Formula	Symmetry	Case	Functional	Remark	Isotropic ¹⁹F hyperfine coupling constant [MHz]	Anisotropic ¹⁹F hyperfine constant b (A∥ = a + 2b) [MHz]
monoclinic hafnium dioxide	P2₁/c, monoclinic	(Zr_Hf–F_O) defect complex, charge 0, spin 1/2, on the O site with 3 Hf at a mean 2.08 Å, about C1 symmetry, nucleus: F with 2 Hf at 2.10 to 2.25 Å and 1 Zr at 2.22 Å, part of the defect, 2.22 Å from the atom with the most spin	r²SCAN on HSE06 geometries	in a test radical the isotropic part was over 25% off the all-electron value	36.9	24.6
monoclinic zirconium oxide	P2₁/c, monoclinic	(Fᵢ–F_O) defect complex, charge -1, spin 1/2, on the O site with 3 Zr at a mean 2.09 Å, about C1 symmetry, nucleus: F with 3 Zr at 2.24 to 2.52 Å, 1 F at 2.27 Å and 4 O at 2.36 to 2.54 Å, part of the defect, 2.52 Å from the atom with the most spin	HSE06	in a test radical the isotropic part was over 25% off the all-electron value	49.6	7.72